Calculated properties

Formula	System	Theory	Remark	Result
elementary step Mo(NH2)(PF3)2* → Mo(PF3)2* + NH2* on the Mo/N termination of β-Mo2N(001)	-	RPBE//rev-vdW-DF2	-	activation barrier relative to the adsorbed reactant 0.76 eV
adsorbed CH3NC(CH2)NCH2 splitting into adsorbed CH3NC(CH2)N and CH2 on the η2-CuAl(001) slab (Al/Cu-terminated, axes b < c < a)	-	rev-vdW-DF2	this method missed its lab check	activation barrier relative to the adsorbed reactant 1.52 eV
splitting of Al(CH2CHCH2)Cl2* into AlCl2* and CH2CHCH2* on the NiAl(100) surface with aluminum as the outermost layer	-	optB88-vdW//rev-vdW-DF2	the same calculation in rev-vdW-DF2 missed its lab check	activation barrier relative to the adsorbed reactant 0.14 eV; E_TS relative to the gas-phase reactant -3.19 eV
reaction Ru(CH3)Cp(CO)2* → Ru(CH3)Cp(CO)* + CO* on Ru(0001) precovered with 1.9 (Cp) per nm²	lateral cell area: 1.59 nm²	optB88-vdW//rev-vdW-DF2	the same calculation in rev-vdW-DF2 missed its lab check on clean surfaces' barriers	activation barrier relative to the adsorbed reactant 0.18 eV; E_TS relative to the gas-phase reactant -2.56 eV
the reaction OC(O)CC(O)O* → CC(O)O* + CO2* on Ir(100)	-	optB88-vdW//rev-vdW-DF2	the same calculation in rev-vdW-DF2 missed its lab check	activation barrier relative to the adsorbed reactant 1.17 eV
on-surface decomposition of Al(CH3CH(CH2)CH3)3F* to Al(CH3CH(CH2)CH3)2F* and CH3CH(CH2)CH3* on the Al-terminated D023 ZrAl3(110) slab	-	RPBE//rev-vdW-DF2	-	activation barrier relative to the adsorbed reactant 0.84 eV
dissociation of adsorbed Si2Cl6 into 2 SiCl3* on Si-terminated NiSi2(111) precovered with 5.2 CO nm⁻²	lateral cell area: 1.15 nm²	RPBE//rev-vdW-DF2	only an estimate, as no saddle converged; the reactant is unbound in this method, so this means little	activation barrier relative to the adsorbed reactant 1.79 eV
dissociation of adsorbed cyclo[C(CH3)(SiCl3)CHCHCHCH] into adsorbed cyclo[C(CH3)(SiCl2)CHCHCHCH] and adsorbed Cl on the Si-terminated (210) surface of HfSi (cell axes ordered b < c < a)	-	optB88-vdW//rev-vdW-DF2	the same calculation in rev-vdW-DF2 missed its lab check	activation barrier relative to the adsorbed reactant 0.77 eV; E_TS relative to the gas-phase reactant -0.44 eV
the reaction SiClN(CH3)2* → N(CH3)2* + SiCl* on Mo/Si-terminated tetragonal MoSi2(110)	-	rev-vdW-DF2	this method missed its lab check	activation barrier relative to the adsorbed reactant 0.86 eV
the reaction CH2CHCH* → CH2CCH* + H* on Al-terminated Ni2Al3(10-11)	-	r2SCAN+rVV10//rev-vdW-DF2	the same calculation in rev-vdW-DF2 missed its lab check	activation barrier relative to the adsorbed reactant 1.16 eV
the reaction CH3CH(CH3)N* → CH3C(CH3)N* + H* on Al/Cu-terminated θ-CuAl2(101)	-	optB88-vdW//rev-vdW-DF2	the same calculation in rev-vdW-DF2 missed its lab check	activation barrier relative to the adsorbed reactant 1.39 eV
dissociation of adsorbed SiHF into adsorbed SiF and H on Ni/Si-terminated NiSi(010) (b < a < c setting)	-	optB88-vdW//rev-vdW-DF2	the same calculation in rev-vdW-DF2 missed its lab check	activation barrier relative to the adsorbed reactant 0.37 eV
the reaction Rh(acac)3* → Rh(acac)2* + acac* on Rh(111) precovered with 23.5 B per nm²	1.57 nm² cell, acac: acetylacetonate	RPBE//rev-vdW-DF2	the surface itself rearranges; the layer has a lower arrangement that the search missed; the search may have missed a lower arrangement of the layer; DFT didn't follow the whole path; the reactant is unbound in this method, so this means little	activation barrier relative to the adsorbed reactant 1.53 eV
the reaction TiCpCl3* → Ti(cyclo[CCHCHCHCH])Cl3* + H* on Al-terminated γ-TiAl(110) precovered with 7.3 Cl per nm²	1.37 nm² cell	RPBE//rev-vdW-DF2	the surface itself rearranges; may include the slab's own magnetism; the layer rearranges into a lower form than its reference; counts from the reactant's rearranged layer; the top may be too high, as its layer is in a higher form than the reactant's; the search may have missed a lower arrangement of the layer; may include a further rebuilding of the surface; the layer is metastable; the reactant is unbound in this method, so this means little	activation barrier relative to the adsorbed reactant 2.27 eV
CH3OH(a) → CH3O(a) + H(a) on Ti5Si3(0001)-Si/Ti	-	RPBE//rev-vdW-DF2	the program warned about an electronic state; the saddle is mainly another motion than the bond's breaking	activation barrier relative to the adsorbed reactant 0.36 eV; E_TS relative to the gas-phase reactant -0.16 eV
splitting of surface-bound HCHO into surface-bound HCO and H on the molybdenum (110) surface already carrying 2.3 ethylcyclopentadienyl ligands per square nanometer	lateral cell area: 1.75 nm²	r2SCAN+rVV10//rev-vdW-DF2	the same calculation in rev-vdW-DF2 missed its lab check on clean surfaces' barriers	activation barrier relative to the adsorbed reactant 0.72 eV; E_a of the reverse step, with the products adsorbed apart as the reference 1.08 eV
the reaction Ti(N(CH3)2)3(Cp)* → Ti(N(CH3)2)3* + (Cp)* on Si/Ti-terminated C54-TiSi2(131) (axes a < b < c)	-	r2SCAN+rVV10//rev-vdW-DF2	the same calculation in rev-vdW-DF2 missed its lab check; an adsorbate's ring lies on the surface, and has nearly left its metal	activation barrier relative to the adsorbed reactant 0.16 eV
elementary step Si3H8* → SiH3SiHSiH3* + H* on CoSi2(111) (Si termination) with CO pre-adsorbed at 3.6 per nm²	lateral cell area: 1.12 nm²	RPBE//rev-vdW-DF2	the reactant is unbound in this method, so this means little	activation barrier relative to the adsorbed reactant 0.76 eV
decomposition of Al(Me-amd)* to Al* and Me-amd* on copper (111)	Me-amd: N,N'-dimethylacetamidinate	rev-vdW-DF2	this method missed its lab check; DFT didn't follow the whole path	activation barrier relative to the adsorbed reactant 1.51 eV
the reaction SiHCl3* → SiCl3* + H* on Co/Si-terminated CoSi(100) precovered with 3.4 CO per nm²	1.17 nm² cell	RPBE//rev-vdW-DF2	an adsorbed state may be short-lived; an earlier saddle may be higher	activation barrier relative to the adsorbed reactant 0.70 eV
CH3N* dissociation to CH3* + N* at the (111) surface of platinum	-	rev-vdW-DF2	this method missed its lab check	activation barrier relative to the adsorbed reactant 1.77 eV
reaction H2* → 2 H* on Al-terminated Al3Ta(110) precovered with 8.6 CH3 per nm²	lateral cell area: 1.4 nm²	r2SCAN+rVV10//rev-vdW-DF2	the same calculation in rev-vdW-DF2 missed its lab check on clean surfaces' barriers; the layer has a lower arrangement that the search missed; the saddle is mainly another motion than the bond's breaking	activation barrier relative to the adsorbed reactant 0.70 eV; E_TS relative to the gas-phase reactant 0.65 eV
reaction Al(EtCp)(CH3)2* → Al(EtCp)(CH3)* + CH3* on Al-terminated RuAl(100)	-	r2SCAN+rVV10//rev-vdW-DF2	the same calculation in rev-vdW-DF2 missed its lab check; an adsorbate's ring lies on the surface, and has nearly left its metal	activation barrier relative to the adsorbed reactant 0.95 eV